DFT results

r2SCAN+rVV10 predicts that the (100) surface of Sr3As2 (Immm) (9.1 Å film) has a WF of 2.98 eV.
DFT (PBEsol) gives neutral V_Zr in a sheet of TaZr2S6 (27-atom supercell) a WF of 6.34 eV.
DFT (PBEsol) gives a (10-10) film of Ti3Nb3GeSi2 (about 12 Å thick (on the ordered crystal's own axes), with Pt for the outermost Si) a WF of 4.28 eV.
optPBE-vdW gives the (11-20) surface plane of trigonal ordered Ba0.5Ca0.5ZnSn (P-3m1) (t_film = 9.3 Å) a WF of 3.40 eV.
DFT (r2SCAN) gives the (100) surface plane of tetragonal GaAg8 (I4/mmm) (t_film = 8.5 Å) a WF of 4.21 eV.
DFT (r2SCAN) gives the (100) surface plane of tetragonal SnIrBaGe (P4/nmm) (t_film = 4.2 Å) a WF of 4.03 eV.
DFT (PBEsol) predicts that the (110) surface plane of orthorhombic Fe2CsSe3 (Cmcm) (t_film = 22.1 Å) has a WF of 3.31 eV.
DFT (r2SCAN) predicts that the (100) surface of MgNi6In5 (C2/m) (19.6 Å film) has a WF of 4.59 eV.
SOGGA gives the (10-10) surface plane of hexagonal Ga3NiRh2Hf3 (P-62m) (t_film = 18.4 Å) a WF of 4.05 eV.
DFT (PBEsol) predicts that the (100) surface of Y2PdGe2 (P4/mbm) (13.5 Å film) has a WF of 3.32 eV.
hybrid DFT (HSE06) gives a thin film exposing the (101) face of PdPt4Fe (≈11 Å thick, Pt → Ni substitution at the outermost Pt sites) (remark: doubtful) a WF of 4.38 eV.
r2SCAN+SOC gives the (11-20) surface of BaPt3 (R-3m) (6.8 Å film) a WF of 3.92 eV.